Calculated properties

Task: estimate the r2SCAN result for a (211)-oriented surface of Bi2Ni2Pr (space group No. 129) (NM calculation).
Answer: surface energy 0.70 J/m²

Q: What does r2SCAN give for a (201)-oriented surface of Nb5Mg2O9 (space group No. 123) (remark: perhaps lowered by a distortion)?
A: The surface energy is 0.53 J/m².

Q: What does r2SCAN give for a (201)-oriented surface of Zn2CaF6 (space group No. 62)?
A: The surface energy is 0.61 J/m².

Q: What does r2SCAN give for the (31-1) surface of Sr2Ru3O8 (space group C2/m)?
A: The surface energy is 0.93 J/m².

Task: estimate the r2SCAN+rVV10 result for a (331)-oriented surface of In4HgTe3 (space group No. 215).
Answer: surface energy 0.39 J/m²

Q: What does r2SCAN give for a (101)-oriented surface of Zr6O (space group No. 17)?
A: The surface energy is 1.94 J/m².

Task: estimate the r2SCAN result for a (101)-oriented surface of Ga2PdHf (space group No. 62).
Answer: surface energy 1.54 J/m²

Q: What does PBEsol give for a (0001)-oriented surface of Ga3Zr3C5 (space group No. 194)?
A: The surface energy is 0.81 J/m².

Task: estimate the r2SCAN+rVV10 result for a (010)-oriented surface of Pd5Hf (space group No. 12).
Answer: surface energy 2.08 J/m²

Task: estimate the r2SCAN result for a (01-1)-oriented surface of Fe7Mn6 (space group No. 2).
Answer: surface energy 2.17 J/m²

Q: What does optB86b-vdW give for a (0001)-oriented surface of HgAs (space group No. 164)?
A: The surface energy is 0.20 J/m².

Task: estimate the r2SCAN result for the (100) surface of AgHg2BS4 (space group Pmn21).
Answer: surface energy 0.21 J/m²

Task: estimate the PBEsol result for the (131) surface of Ti4BeN2 (space group Cmcm).
Answer: surface energy 2.51 J/m²

Task: estimate the r2SCAN+rVV10 result for a (010)-oriented surface of Al2MgGeN4 (space group No. 31).
Answer: surface energy 2.17 J/m²

Task: estimate the r2SCAN result for the (011) surface of HfMoTc (space group Imma).
Answer: surface energy 2.93 J/m²

Q: What does r2SCAN give for a (211)-oriented surface of Ga2Ta3 (space group No. 127)?
A: The surface energy is 2.42 J/m².